Calculated properties

r2SCAN predicts that tetragonal AgAl₂ intermetallic (space group P4/nmm, no. 129) has an absorption of a small sphere in water (400 to 700 nm) of 3.7 μm²/μm³ and an absorption of a small sphere in water (700 to 1350 nm) of 1.9 μm²/μm³.
r2SCAN gives YCu2In3 (space group P6/mmm) an absorption of a small sphere in water (400 to 700 nm) of 13 μm²/μm³ and an absorption of a small sphere in water (700 to 1350 nm) of 3.5 μm²/μm³.
r2SCAN predicts that tetragonal TiRu₃Al₂ intermetallic (space group P4/mmm, no. 123) has an absorption of a small sphere in water (400 to 700 nm) of 8.8 μm²/μm³ and an absorption of a small sphere in water (700 to 1350 nm) of 10 μm²/μm³.
r2SCAN predicts that tetragonal Ir₂HfIn intermetallic (space group I4/mmm, no. 139) has an absorption of a small sphere in water (400 to 700 nm) of 13 μm²/μm³ and an absorption of a small sphere in water (700 to 1350 nm) of 2.4 μm²/μm³.